First-principles data

MoSi2-type Ti2Zn was studied in hybrid DFT (HSE06), where its lowest zone-center optical phonon frequency (negative if imaginary) equals 195.4 cm-1.
Within DFT (PBEsol), CuInTe2 [I-42d] (strained +5.4% in shear between [110] and [001]) is found to have a lowest zone-center optical phonon frequency (negative if imaginary) of 47.57 cm-1.